At the LAK on r2SCAN geometries level, an O atom (bonded to 1 In and 3 Zn; 3.10 Å from the defect) at two interstitial H from a split H2 (charge 0; as one H on metal and a hydroxyl; the metals nearest to either H are Zn at 1.6 Å, Zn at 1.7 Å, Zn at 2.5 Å, Zn at 2.5 Å and In at 2.7 Å) in amorphous In-Zn oxide (In:Zn = 1:3) (remark: such values missed their lab check; a learned potential made the glass; includes a lasting rearrangement of the glass) shows a C_Q(¹⁷O) of -2.35 MHz.